First-principles data

TmCrGe (space group P6̄) by r2SCAN → enthalpy of formation -0.6 eV/atom
MoCoPt₂ (space group C2/m) by r2SCAN → mean atomic volume 14 A^3/atom
Ti₂W₂PtC₃ (space group P6₃/mmc) by PBEsol → crystal density 12.63 g/cm³, E_hull (compound itself excluded from the hull) 91 meV per atom, electronic density of states at the Fermi level N(EF) 0.53 per eV per atom
Co6B (space group P21/m) by r2SCAN → enthalpy of formation -0.1 eV/atom
ordered Rb₀.₂₅K₀.₇₅Si (space group P4̄3n) by LAK → crystal density 2.05 g/cm³, E_hull (compound itself excluded from the hull) -1 meV per atom
MgCd2As2 (space group P-3m1) by r2SCAN+rVV10 → elastic shear modulus 24 GPa, Young's modulus 65 GPa
Ti₂P₃NO₁₃ (space group Cc) by r2SCAN+U → net magnetization 0.0 Bohr magnetons per atom
AuAs₂P (101) surface (space group I4̄2d) by r2SCAN+rVV10 → surface formation energy 0.5 J m⁻²
BeB₂O₄ (space group R3̄) by r2SCAN → crystal density 3.16 g/cm³, crystal binding energy relative to isolated atoms 6.64 eV/atom
Zn₃CoTe₅ (space group P6₃/mmc) by r2SCAN+rVV10 → calculated E_gap 0.0 eV
NiPd₂O₃ (space group Cm) by r2SCAN+U → largest atomic magnetic moment 1.69 μB, Js 0.01 T, Fermi-level spin polarization magnitude 16 %, energy of the lowest non-ferromagnetic order relative to the ferromagnetic state -88 meV per magnetic atom
LiAlHO (space group Cm) by r2SCAN+rVV10 → mean atomic volume 9 A^3/atom
chalcopyrite-type CuPN₂ by r2SCAN → enthalpy of formation -0.3 eV/atom
CoAlB₃O₇(OH) (space group P4̄3m) by HSE06 → calculated E_gap 4.7 eV
ordered Cs₁.₅Na₀.₅RuO₄ (space group P3̄m1) by r2SCAN → crystal density 4.44 g/cm³, E_hull (compound itself excluded from the hull) 16 meV per atom, crystal binding energy relative to isolated atoms 4.21 eV/atom
LaAgMgSe3 (space group P-1) by r2SCAN+rVV10 → net magnetization 0.0 Bohr magnetons per atom